Computed values

- rutile SnO2 (space group P42/mnm), Ir on Sn's site, charge +1, spin 1, about D2h symmetry, nucleus: Sn with 6 O at 2.05 to 2.09 Å, 3.21 Å from the atom with the most spin, mean of 2 alike: HSE (remark: the isotropic part lacks core polarization) a_iso(¹¹⁹Sn) 61.5 MHz, ¹¹⁹Sn dipolar hyperfine coupling T (A∥ = a_iso + 2T) 0.73 MHz